{"compound": "GeSe in non-crystalline form", "system": "one H2O molecule, at rest in the lowest-energy site of one cell, centered 3.1 Å from the nearest atom of the pristine glass, shortest contact O–Ge 3.01 Å", "method": "r2SCAN+rVV10", "remark": "a learned potential made the glass", "molecular Bader charge [e]": -0.02, "maximum bond length in the molecule [angstrom]": 0.972, "maximum atomic displacement of the glass [angstrom]": 0.09, "host strain energy [eV]": 0.03}
{"compound": "amorphous As2Se3", "system": "one triplet O2 molecule, at one cell's lowest site, centred 2.86 Å from the nearest atom of the undisturbed glass, closest contact O to Se 3.15 Å, at rest", "method": "r2SCAN+rVV10", "remark": "a learned potential made the glass; the search can miss sites where the gas takes an electron or reacts", "molecular Bader charge [e]": -0.08, "guest-to-free-molecule spin moment ratio": 0.97, "intramolecular bond distance [angstrom]": 1.227, "maximum atomic displacement of the glass [angstrom]": 0.31, "host strain energy [eV]": 0.05}